Calculated properties

Formula, Symmetry, System, Method, Result
ordered SnS1.25Se0.75, No. 6, -, rVV10, lowest optical phonon at the zone centre (negative if imaginary) 27.14 cm⁻¹
Na2TlInBr4, P2/m, -3% uniaxial strain along [100], MACE-MPA-0 (machine-learned potential), lowest optical phonon at the zone centre (negative if imaginary) 24.68 cm⁻¹
CaWO3, No. 167, -, MACE-MPA-0 (machine-learned potential), lowest optical phonon at the zone centre (negative if imaginary) -300.4 cm⁻¹
TaNiSi, F-43m, -, WC, lowest optical phonon at the zone centre (negative if imaginary) 237.1 cm⁻¹
Y6Ge3Se2S, No. 12, (001) in-plane biaxial strain of +1.5%, r²SCAN, lowest optical phonon at the zone centre (negative if imaginary) 104.3 cm⁻¹
AgBO2, No. 122, -, r2SCAN+rVV10, lowest optical phonon at the zone centre (negative if imaginary) 108.8 cm⁻¹; mean lattice thermal conductivity at 300 K 9.227 W/(m K); lattice thermal conductivity across the c axis at 300 K 9.428 W/(m K); lattice thermal conductivity along the c axis at 300 K 8.823 W/(m K); mean lattice thermal conductivity at 300 K with a single isotope of each element 9.335 W/(m K)
Ag2ZnSiSSe3, Cm, -1.6% biaxial strain in the (100) plane, GGA-PBEsol, lowest optical phonon at the zone centre (negative if imaginary) 36.42 cm⁻¹
Pt2CuZn, No. 65, -, PET-OMat-S (machine-learned potential), lowest optical phonon at the zone centre (negative if imaginary) 20.18 cm⁻¹
NbMoS3Se, No. 156, -0.75% strain applied along the [11-20] axis, r2SCAN+D3(BJ), lowest optical phonon at the zone centre (negative if imaginary) 26.45 cm⁻¹
Pb4MgS5, No. 166, -, MACE-MPA-0 (machine-learned potential), lowest optical phonon at the zone centre (negative if imaginary) 27.05 cm⁻¹
Ag2PbSeTe2, No. 36, -, GGA-PBEsol, lowest optical phonon at the zone centre (negative if imaginary) 16.77 cm⁻¹
BaHfSe3, No. 2, -, HSE, lowest optical phonon at the zone centre (negative if imaginary) 32.21 cm⁻¹